Relaxed structures from a DFT study of one H2O molecule on free-standing graphene with a 16-atom hole (four rings, fused as in pyrene) whose 10 rim atoms each carry one F

They can include metastable forms, forms that only their symmetry keeps from distorting, and reference structures, such as a clean host or a free molecule. Many lattices were held, and may come from another functional. Learned potentials proposed many of the starting structures, and made any amorphous part.

A sheet (112 C and 10 F atoms, net moment 0.4 μB), relaxed in r2SCAN+rVV10:
122
Lattice="19.6483 0 0 -9.8242 17.0159 0 0 0 14" pbc="T T F"
F -7.989 14.255 5.992
F -6.515 16.807 5.989
F 2.045 1.944 6.106
F 9.163 14.275 6.116
F 16.31 1.927 6.354
C 4.397 0.415 6.469
C 11.663 13.001 6.472
C 4.34 1.809 6.628
C 3.15 2.559 6.558
C 10.427 12.354 6.632
C 9.182 13.009 6.564
C -0.617 10.283 6.744
C -1.845 10.99 6.723
C 0.613 10.99 6.742
C -4.298 12.406 6.724
C -1.842 12.408 6.705
C 0.61 12.408 6.744
C -3.071 13.117 6.71
C -0.616 13.118 6.723
C -3.069 14.535 6.724
C 0.614 8.162 6.848
C -0.616 8.867 6.813
C 1.841 8.864 6.825
C -3.076 10.281 6.773
C 1.841 10.281 6.784
C -4.302 10.985 6.778
C 3.068 10.989 6.826
C -6.77 12.396 6.767
C 3.062 12.403 6.85
C -5.524 13.114 6.818
C 1.837 13.116 6.814
C -0.618 14.539 6.774
C -4.295 15.243 6.817
C -1.84 15.249 6.778
C -4.296 16.681 6.766
C 6.761 0.367 6.917
C 5.548 2.497 6.932
C 3.078 3.894 6.918
C -1.844 8.162 6.883
C 3.07 8.152 6.9
C -3.073 8.864 6.868
C 4.3 8.862 6.949
C -5.529 10.277 6.919
C 4.299 10.281 6.901
C 10.435 10.963 6.934
C 12.887 10.977 6.918
C 7.991 12.404 6.924
C 1.833 14.532 6.884
C 0.611 15.245 6.869
C -1.841 16.665 6.919
C 9.21 0.355 7.023
C 6.766 1.78 6.997
C 15.267 2.529 6.956
C 4.308 4.609 7.036
C 1.838 6.035 6.969
C -1.842 6.749 7.01
C 0.615 6.747 6.954
C 3.069 6.737 6.952
C -4.298 8.153 6.987
C 14.122 8.863 7.023
C 11.666 10.267 6.999
C 5.524 10.99 6.955
C 7.986 10.981 7.04
C 5.516 12.407 6.973
C 4.288 13.11 6.958
C -5.444 14.487 7.048
C 3.059 15.236 7.012
C 0.614 16.661 6.988
C 11.665 0.351 7.091
C 9.213 1.771 7.142
C 7.991 2.484 7.127
C 5.536 3.906 7.052
C 1.833 4.612 7.082
C -3.063 6.039 7.09
C 4.3 6.026 7.056
C -0.611 6.053 7.073
C 5.525 6.735 7.111
C 15.353 6.739 7.089
C 5.524 8.154 7.062
C 12.897 8.152 7.142
C 6.754 8.864 7.112
C 11.668 8.854 7.127
C 6.755 10.279 7.058
C 9.209 10.269 7.055
C 6.746 13.122 7.088
C 4.276 14.519 7.077
C 3.063 16.649 7.092
C 14.12 0.335 7.241
C 11.665 1.767 7.233
C 14.119 1.774 7.189
C 10.442 2.477 7.237
C 7.987 3.9 7.197
C 15.348 3.902 7.188
C 6.762 4.613 7.161
C 16.594 4.62 7.238
C 6.756 6.027 7.186
C 14.127 6.031 7.232
C 7.984 6.735 7.227
C 12.9 6.735 7.237
C 10.44 8.149 7.198
C 7.983 8.152 7.186
C 9.21 8.854 7.163
C 12.893 2.481 7.285
C 10.44 3.898 7.288
C 12.895 3.899 7.299
C 9.214 4.607 7.267
C 11.666 4.608 7.306
C 14.122 4.61 7.284
C 9.212 6.026 7.27
C 11.669 6.026 7.288
C 10.441 6.733 7.268
C 0.642 4.006 7.439
C -0.603 4.661 7.373
C 6.675 14.457 7.446
C 5.485 15.208 7.378
C -1.839 4.014 7.531
C 5.428 16.601 7.534
F -6.488 15.091 7.646
F 0.66 2.738 7.883
F 7.781 15.074 7.893
F 16.341 0.21 8.011
F 17.813 2.759 8.008

A sheet (112 C and 10 F atoms), relaxed in r2SCAN+rVV10:
122
Lattice="19.6483 0 0 -9.8242 17.0159 0 0 0 14" pbc="T T F"
F -6.339 15.004 5.531
C -5.386 14.454 6.303
C -5.505 13.101 6.646
C -4.275 15.233 6.645
F 1.99 1.887 6.74
F 9.185 14.349 6.74
F 16.356 1.901 6.777
C -6.762 12.399 6.766
C -4.295 16.672 6.765
C 4.358 0.389 6.923
C 6.764 0.366 6.914
C 12.889 10.975 6.915
C -4.29 12.403 6.875
C 11.666 13.048 6.923
C -3.063 13.112 6.908
C -3.062 14.53 6.875
C 4.317 1.788 7.031
C -5.528 10.272 6.985
C -4.298 10.985 6.982
C -1.838 12.405 7.007
C 10.434 12.384 7.031
C -1.838 15.245 6.982
C -1.836 16.667 6.985
C 9.213 0.356 7.125
C 6.766 1.776 7.069
C 3.12 2.528 7.085
C 5.547 2.493 7.116
C -3.07 8.865 7.147
C 14.122 8.859 7.125
C -3.072 10.282 7.062
C -0.614 10.283 7.117
C 11.67 10.268 7.069
C -1.841 10.99 7.059
C 0.615 10.989 7.127
C 10.438 10.966 7.117
C 0.612 12.406 7.117
C -0.614 13.115 7.059
C 9.195 13.05 7.085
F -7.994 14.377 7.11
C -0.617 14.535 7.062
C 0.612 15.242 7.147
F -6.624 16.751 7.11
C 9.217 1.773 7.209
C 7.993 2.482 7.188
C 5.534 3.902 7.25
C 12.897 8.148 7.209
C -4.296 8.152 7.19
C -1.842 8.165 7.221
C 0.616 8.164 7.24
C -0.613 8.869 7.188
C 1.843 8.864 7.21
C 11.671 8.853 7.188
C 1.842 10.28 7.171
C 3.069 10.988 7.211
C 3.062 12.401 7.24
C 1.837 13.113 7.188
C 1.832 14.529 7.221
C 0.616 16.66 7.19
C 11.666 0.349 7.319
C 10.443 2.478 7.335
C 15.281 2.522 7.299
C 7.989 3.898 7.272
C 6.763 4.611 7.285
C 9.216 4.606 7.331
C 6.76 6.024 7.336
C 9.215 6.024 7.34
C 3.069 6.734 7.317
C 5.528 6.731 7.34
C 7.987 6.733 7.341
C 10.443 6.732 7.331
C 12.9 6.733 7.335
C 15.354 6.739 7.319
C 7.987 8.15 7.336
C 10.443 8.148 7.272
C 3.071 8.15 7.26
C 5.528 8.152 7.322
C 4.301 8.861 7.277
C 6.758 8.863 7.34
C 9.213 8.854 7.285
C 4.302 10.281 7.26
C 9.212 10.273 7.25
C 5.527 10.991 7.317
C 11.664 1.768 7.404
C 3.068 3.884 7.368
C 10.442 3.898 7.366
C 4.306 4.601 7.353
C 11.667 4.608 7.407
C -3.062 6.041 7.403
C 1.837 6.035 7.382
C 4.302 6.021 7.359
C 11.669 6.024 7.366
C 14.125 6.03 7.404
C -1.841 6.753 7.362
C 0.616 6.75 7.361
C 6.761 10.28 7.359
C 7.992 10.986 7.353
C 5.517 12.408 7.383
C 7.995 12.417 7.368
C 4.287 13.107 7.362
C 3.055 15.234 7.363
C 3.061 16.648 7.404
C 14.12 1.771 7.49
C 12.891 2.482 7.494
C 12.894 3.899 7.465
C 15.351 3.902 7.49
C 1.831 4.615 7.547
C 14.121 4.611 7.494
C -0.613 6.061 7.479
C 6.743 13.123 7.548
C 4.269 14.516 7.479
C 14.115 0.334 7.587
C 16.593 4.625 7.587
C -0.61 4.68 7.821
C 5.466 15.204 7.822
C 0.636 4.032 7.942
C 6.65 14.449 7.943
C -1.851 4.035 7.952
C 5.405 16.602 7.953
F 16.299 0.216 8.463
F 0.647 2.797 8.469
F 17.786 2.792 8.463
F 7.725 15.057 8.469

A sheet (112 C and 10 F atoms), relaxed in r2SCAN+rVV10:
122
Lattice="19.6483 0 0 -9.8242 17.0159 0 0 0 14" pbc="T T F"
F 16.129 1.91 5.589
F 0.617 2.714 6.169
F 9.238 14.278 6.206
C 15.199 2.529 6.339
C 15.325 3.896 6.596
C 0.63 3.983 6.607
C 16.58 4.604 6.595
F -7.94 14.357 6.61
C 14.092 1.781 6.731
C -1.835 3.969 6.679
C -0.608 4.646 6.65
C -3.069 6.032 6.672
C -0.612 6.059 6.72
C -1.846 6.749 6.72
C 9.218 13.026 6.69
C 15.352 6.734 6.797
C 0.619 6.751 6.808
C -1.845 8.166 6.779
C 0.617 8.169 6.816
C -3.071 8.867 6.827
C -0.614 8.872 6.795
C -0.616 10.288 6.822
C 0.612 10.994 6.836
C 14.112 0.35 6.869
C 12.884 2.487 6.948
C 1.833 4.605 6.902
C 14.118 4.603 6.856
C 1.836 6.035 6.92
C 14.126 6.022 6.908
C -4.295 8.15 6.867
C 3.071 8.156 6.934
C 1.844 8.87 6.866
C -3.072 10.285 6.871
C 1.842 10.287 6.852
C 4.303 10.288 6.92
C -1.843 10.994 6.86
C 3.07 10.995 6.872
C -1.842 12.409 6.927
C 0.608 12.411 6.86
C 3.063 12.409 6.872
C 5.522 12.418 6.941
C 10.456 12.377 6.854
C 11.693 13.04 6.872
C -0.619 13.119 6.909
C 1.834 13.118 6.869
C 4.291 13.118 6.917
C 1.825 14.534 6.893
C 0.602 15.245 6.946
C 3.053 15.243 6.901
C 3.053 16.656 6.891
C 11.656 0.354 6.96
C 11.661 1.772 7.04
F 17.872 2.656 6.955
C 12.891 3.901 6.959
C 4.302 6.027 7.024
C 3.068 6.739 6.974
C 12.903 6.726 7.028
C 5.528 8.159 7.038
C 4.302 8.867 6.963
C 14.127 8.855 6.992
C -5.521 10.271 7.039
C -4.296 10.985 6.959
C 5.529 10.999 6.953
C 8.002 12.417 6.962
C -3.066 13.114 7.039
C 6.752 13.139 7.046
C -0.627 14.538 6.97
C 4.275 14.532 6.95
C 0.605 16.662 7.007
F -6.635 16.804 7.04
C 9.206 0.355 7.131
C 10.443 2.482 7.128
C 3.072 3.89 7.093
C 10.443 3.901 7.138
C 4.308 4.608 7.077
C 11.668 4.609 7.072
C 6.76 6.032 7.134
C 11.672 6.023 7.09
C 5.528 6.738 7.067
C 7.988 6.739 7.149
C 10.445 6.732 7.14
C 10.443 8.147 7.132
C 12.901 8.144 7.053
C 7.987 8.156 7.129
C 11.674 8.848 7.108
C 6.758 8.87 7.082
C 9.215 8.857 7.13
C 6.76 10.288 7.052
C 9.215 10.275 7.087
C 11.674 10.265 7.101
C 7.993 10.991 7.064
C 10.447 10.968 7.054
C 12.898 10.972 7.11
C -6.753 12.396 7.133
C -4.289 12.401 7.051
C -3.072 14.528 7.142
C -1.848 15.245 7.09
C 5.446 16.647 7.132
C 9.214 1.774 7.171
C 7.994 2.485 7.219
C 5.537 3.911 7.19
C 7.99 3.904 7.203
C 6.766 4.619 7.183
C 9.217 4.611 7.177
C 9.215 6.028 7.163
C 5.49 15.244 7.151
C -1.844 16.662 7.201
C 4.354 0.395 7.317
C 6.759 0.358 7.325
C 4.327 1.796 7.346
C 6.768 1.776 7.277
C 5.553 2.5 7.277
C -5.504 13.094 7.269
C 6.67 14.496 7.319
F 16.403 0.303 7.394
C 3.134 2.536 7.387
C -4.288 15.22 7.401
C -4.303 16.661 7.402
C -5.409 14.428 7.661
F 2.041 1.89 7.823
F 7.744 15.139 7.806
F -6.409 14.925 8.411

A sheet (112 C and 10 F atoms), relaxed in r2SCAN+rVV10:
122
Lattice="19.6483 0 0 -9.8242 17.0159 0 0 0 14" pbc="T T F"
F 16.074 2.062 5.118
C 15.168 2.586 5.962
F 0.636 2.706 6.139
F 7.797 15.111 6.14
C 14.076 1.794 6.341
C 15.307 3.927 6.339
C 14.099 0.351 6.408
C 16.569 4.628 6.405
C -1.85 3.98 6.475
C 5.451 16.626 6.477
F 16.445 0.256 6.611
F 17.824 2.644 6.613
C 0.627 3.98 6.566
C -0.616 4.645 6.561
C -3.077 6.048 6.592
C 6.69 14.481 6.567
C 5.493 15.225 6.563
C 3.047 16.655 6.595
C 12.879 2.489 6.663
C 12.883 3.905 6.74
C 14.107 4.616 6.661
C -0.619 6.057 6.695
C 15.345 6.747 6.749
C -1.852 6.754 6.704
C 4.268 14.522 6.698
C 3.048 15.242 6.707
C 11.653 0.352 6.753
C 11.66 1.772 6.808
C 14.119 6.03 6.805
C 0.611 6.746 6.831
C -1.851 8.167 6.838
C 4.287 13.113 6.833
C 1.825 14.533 6.841
C 1.824 4.597 6.898
C 11.664 4.609 6.905
C 1.829 6.028 6.933
C -4.301 8.157 6.914
C 0.611 8.164 6.883
C -3.076 8.87 6.92
C -0.62 8.87 6.885
C 1.837 8.865 6.942
C -0.62 10.285 6.945
C 1.837 10.282 6.944
C 0.609 10.991 6.944
C 3.065 10.991 6.942
C 0.606 12.409 6.947
C 3.059 12.404 6.884
C 5.518 12.416 6.934
C 1.832 13.116 6.887
C 6.755 13.136 6.898
C 0.603 15.243 6.924
C 0.608 16.661 6.918
C 10.444 2.48 6.963
C 10.441 3.899 6.981
C 4.297 6.018 7.016
C 11.667 6.023 6.98
C 3.062 6.731 6.992
C 5.523 6.731 7.032
C 12.898 6.73 6.96
C 3.066 8.15 6.975
C 5.525 8.153 7.017
C 4.297 8.862 6.991
C 6.755 8.865 7.031
C -3.076 10.286 7.036
C 4.298 10.284 6.975
C 6.76 10.284 7.014
C -1.846 10.993 7.019
C 5.524 10.997 6.991
C -0.62 13.117 7.02
C -0.623 14.536 7.039
C 9.213 0.354 7.086
C 9.218 1.772 7.08
C 3.067 3.88 7.108
C 7.989 3.899 7.118
C 4.304 4.599 7.073
C 6.763 4.612 7.123
C 9.215 4.607 7.057
C 6.757 6.025 7.064
C 9.212 6.024 7.058
C 7.984 6.733 7.061
C 10.441 6.73 7.054
C 10.441 8.145 7.115
C 12.897 8.145 7.076
C 7.984 8.15 7.062
C 9.211 8.852 7.12
C 14.123 8.858 7.082
C 7.992 10.988 7.071
C -1.842 12.406 7.094
C 7.997 12.419 7.106
C 7.997 2.482 7.164
C 5.535 3.903 7.174
C 11.672 8.848 7.16
C -5.524 10.269 7.247
C 9.211 10.27 7.17
C -4.297 10.985 7.191
C -1.839 15.243 7.195
C 6.773 1.774 7.299
C 5.554 2.494 7.309
C 11.673 10.262 7.294
C 10.44 10.958 7.305
C -4.286 12.399 7.337
C -3.062 13.11 7.259
C -3.058 14.526 7.339
C -1.832 16.664 7.251
C 6.774 0.36 7.409
C 4.328 1.79 7.444
C 3.131 2.534 7.44
C 12.898 10.967 7.405
C 10.437 12.371 7.44
C 9.194 13.035 7.437
F -8.003 14.371 7.387
F -6.625 16.76 7.39
C 4.37 0.389 7.528
C 11.671 13.035 7.524
C -6.747 12.387 7.593
C -4.278 16.664 7.596
C -5.486 13.088 7.659
C -4.255 15.221 7.661
F 2.023 1.905 7.866
F 9.186 14.308 7.864
C -5.347 14.429 8.037
F -6.253 14.952 8.882

A sheet (112 C, 10 F, 2 H and 1 O atoms, net moment 0.4 μB), relaxed in r2SCAN+rVV10:
125
Lattice="19.6483 0 0 -9.8242 17.0159 0 0 0 14" pbc="T T F"
F -7.988 14.262 5.917
F -6.521 16.805 5.92
F 2.044 1.944 6.023
F 9.163 14.276 6.025
F 16.308 1.93 6.258
C 4.395 0.416 6.399
C 11.663 13.004 6.399
C 3.147 2.56 6.482
C 9.183 13.013 6.484
C 4.336 1.809 6.554
C -1.845 10.992 6.637
C -4.297 12.407 6.639
C -1.842 12.409 6.618
C 10.427 12.359 6.555
C -3.07 13.118 6.624
C -0.616 13.12 6.637
C -3.068 14.536 6.639
C -0.616 8.869 6.729
C 1.841 8.866 6.744
C -3.076 10.283 6.687
C -0.617 10.285 6.659
C 1.84 10.283 6.703
C -4.302 10.986 6.692
C 0.612 10.992 6.658
C 3.068 10.991 6.744
C -6.77 12.399 6.688
C 0.61 12.41 6.659
C -5.522 13.115 6.736
C 1.837 13.117 6.729
C -0.618 14.541 6.687
C -4.294 15.243 6.736
C -1.84 15.251 6.691
C -4.297 16.682 6.687
C 6.76 0.368 6.835
C 3.076 3.894 6.84
C -1.845 8.164 6.797
C 0.613 8.164 6.766
C 3.07 8.154 6.82
C -3.074 8.865 6.782
C -5.529 10.279 6.835
C 4.299 10.283 6.82
C 12.887 10.98 6.836
C 3.062 12.405 6.766
C 7.991 12.407 6.841
C 1.833 14.534 6.797
C 0.611 15.247 6.782
C -1.841 16.667 6.834
C 9.209 0.357 6.936
C 6.764 1.781 6.917
C 5.546 2.498 6.854
C 15.265 2.532 6.863
C 1.837 6.037 6.888
C 0.614 6.748 6.872
C 3.068 6.739 6.872
C -1.843 6.75 6.923
C -4.298 8.155 6.899
C 4.299 8.863 6.869
C 14.121 8.865 6.937
C 11.665 10.27 6.918
C 5.524 10.992 6.873
C 10.435 10.966 6.855
C 5.516 12.409 6.889
C 4.288 13.112 6.872
C 3.058 15.239 6.924
C 0.614 16.663 6.899
C 11.664 0.353 7.001
C 7.99 2.486 7.043
C 5.534 3.907 6.973
C 1.832 4.613 7
C 4.306 4.61 6.957
C -3.064 6.04 7.002
C 4.299 6.028 6.976
C -0.612 6.055 6.988
C 5.524 6.737 7.029
C 15.352 6.74 7.001
C 5.524 8.156 6.981
C 6.753 8.866 7.03
C 11.668 8.856 7.044
C 6.755 10.281 6.977
C 9.209 10.272 6.974
C 7.986 10.984 6.959
C 6.746 13.125 7.002
C -5.44 14.486 6.968
C 4.276 14.521 6.989
C 3.063 16.651 7.002
C 14.12 0.338 7.148
C 9.212 1.772 7.055
C 11.663 1.769 7.142
C 14.118 1.776 7.096
C 10.441 2.479 7.149
C 7.986 3.902 7.113
C 15.346 3.904 7.096
C 6.761 4.614 7.079
C 16.593 4.621 7.148
C 6.755 6.029 7.103
C 14.125 6.033 7.142
C 7.983 6.737 7.144
C 12.899 6.737 7.149
C 7.982 8.154 7.104
C 10.439 8.151 7.114
C 12.897 8.155 7.056
C 9.21 8.856 7.08
C 12.891 2.483 7.193
C 10.439 3.9 7.2
C 12.893 3.902 7.209
C 9.213 4.609 7.181
C 11.665 4.611 7.217
C 14.121 4.612 7.193
C 9.211 6.028 7.185
C 11.668 6.028 7.2
C 10.44 6.735 7.182
C -0.605 4.662 7.286
C 5.485 15.211 7.287
H -8.498 16.216 7.259
C -1.84 4.015 7.44
C 0.639 4.006 7.353
C 6.675 14.461 7.355
C 5.428 16.604 7.441
F -6.481 15.087 7.575
F 0.656 2.738 7.793
F 7.782 15.081 7.797
H 9.873 16.856 7.81
F 16.343 0.215 7.914
F 17.811 2.758 7.913
O -8.944 16.448 8.083

A sheet (112 C, 10 F, 2 H and 1 O atoms, net moment 0.4 μB), relaxed in r2SCAN+rVV10:
125
Lattice="19.6483 0 0 -9.8242 17.0159 0 0 0 14" pbc="T T F"
O 7.431 16.491 5.548
H 8.212 15.95 5.717
H 17.389 0.272 6.076
F -7.979 14.254 6.432
F -6.508 16.81 6.437
F 9.183 14.274 6.542
F 2.051 1.947 6.554
F 16.315 1.951 6.789
C 4.403 0.419 6.92
C 11.67 13 6.916
C 3.156 2.563 7.007
C 9.19 13.004 6.999
C 4.345 1.812 7.079
C 10.435 12.354 7.073
C -3.071 10.284 7.234
C -0.612 10.286 7.202
C 1.845 10.284 7.238
C -4.297 10.988 7.237
C -1.84 10.993 7.183
C 0.617 10.993 7.198
C -6.764 12.398 7.218
C -4.293 12.409 7.182
C -1.837 12.411 7.164
C 0.615 12.411 7.201
C -3.066 13.12 7.168
C -0.612 13.121 7.182
C -3.064 14.538 7.181
C -0.613 14.542 7.233
C -1.836 15.252 7.236
C -4.291 16.684 7.219
C -1.839 8.166 7.344
C 0.618 8.165 7.304
C -3.068 8.867 7.331
C -0.611 8.871 7.271
C 1.846 8.867 7.279
C 4.304 10.284 7.35
C 3.072 10.992 7.277
C 3.067 12.406 7.302
C -5.519 13.117 7.271
C 1.841 13.118 7.27
C 1.838 14.535 7.341
C -4.29 15.246 7.271
C 0.616 15.248 7.328
C 6.766 0.37 7.373
C 5.553 2.5 7.386
C 15.268 2.539 7.409
C 3.083 3.897 7.369
C 1.843 6.038 7.421
C 0.62 6.75 7.409
C 3.074 6.74 7.404
C 3.075 8.155 7.352
C 4.304 8.865 7.399
C -5.523 10.28 7.379
C 5.528 10.993 7.399
C 10.441 10.964 7.382
C 12.892 10.98 7.373
C 5.521 12.41 7.414
C 7.995 12.407 7.356
C 4.293 13.112 7.406
C -1.836 16.668 7.378
C 0.619 16.664 7.447
C 9.214 0.358 7.483
C 11.67 0.353 7.549
C 6.77 1.783 7.454
C 5.541 3.909 7.506
C 1.838 4.615 7.532
C 4.313 4.612 7.489
C 4.305 6.029 7.508
C -0.607 6.056 7.53
C -1.837 6.752 7.471
C -4.293 8.157 7.451
C 5.529 8.158 7.512
C 14.126 8.866 7.486
C 6.76 10.282 7.501
C 9.214 10.272 7.501
C 11.671 10.269 7.453
C 7.991 10.984 7.48
C 6.751 13.127 7.521
C -5.439 14.49 7.498
C 4.28 14.521 7.53
C 3.063 15.239 7.467
C 3.068 16.652 7.546
C 9.218 1.773 7.602
C 14.125 1.776 7.639
C 7.996 2.487 7.586
C 15.351 3.908 7.649
C 6.767 4.616 7.617
C -3.058 6.043 7.554
C 6.761 6.03 7.64
C 5.53 6.738 7.562
C 15.358 6.743 7.556
C 7.987 8.155 7.638
C 12.902 8.156 7.605
C 6.759 8.867 7.56
C 9.215 8.857 7.615
C 11.673 8.856 7.586
C 14.126 0.337 7.687
C 11.67 1.769 7.691
C 10.447 2.48 7.698
C 12.898 2.484 7.743
C 7.992 3.903 7.656
C 10.445 3.9 7.75
C 9.218 4.61 7.728
C 14.126 4.615 7.75
C 16.599 4.624 7.699
C 9.216 6.029 7.729
C 14.131 6.035 7.699
C 7.988 6.738 7.682
C 10.445 6.736 7.728
C 12.904 6.739 7.702
C 10.445 8.152 7.655
C 12.899 3.902 7.763
C 11.671 4.611 7.77
C -0.598 4.663 7.827
C 11.674 6.029 7.752
C 5.489 15.209 7.824
C 0.647 4.008 7.889
C 6.68 14.461 7.878
C -1.833 4.017 7.984
C 5.434 16.602 7.972
F -6.486 15.094 8.093
F 0.665 2.739 8.332
F 7.791 15.079 8.314
F 16.355 0.215 8.43
F 17.82 2.757 8.452
